Simulation summary

SevenNet-0 (machine-learned potential) run on ZrIrNiSi₂ in I4̄m2 finished: VRH shear modulus G = 42.01 GPa, E_Hill = 117.3 GPa, c11 = 225.2 GPa, c12 = 151.6 GPa, c13 = 169.4 GPa, c33 = 278.8 GPa
PET-OMat-S (machine-learned potential) run on TiSn₃S₇Se in R3m finished: VRH shear modulus G = 23.07 GPa, E_Hill = 57.38 GPa, c11 = 68.39 GPa, c12 = 17.06 GPa, c13 = 22.89 GPa, c33 = 74.15 GPa
GAM run on K₂Zn₂AsSb in P6̄m2 finished: VRH shear modulus G = 14.98 GPa, E_Hill = 36.71 GPa, c11 = 64.75 GPa, c12 = 21.47 GPa, c13 = 5.41 GPa, c33 = 28.70 GPa
PET-MAD-S 1.6 (machine-learned potential) run on Lu₂AsTe in R3̄m finished: VRH shear modulus G = 46.03 GPa, E_Hill = 115.3 GPa, c11 = 136.3 GPa, c12 = 37.53 GPa, c13 = 58.20 GPa, c33 = 119.8 GPa